First-principles data

PBEsol run on Ba3SrSb4H4 (P1) finished: average nearest-neighbor distance around Sr (CN = 2) = 3.011 angstrom